Compound  Space group  Case  Theory  ΔH_sol(Pt on Si site) [eV]  Solution energy of Pt on the Si site at saturation [eV]  Pt_Si defect relaxation volume ΔV_rel [Å3]
B20 CoSi  P2₁3  isolated Pt impurity  DFT (r2SCAN)  1.33  2.01  9.2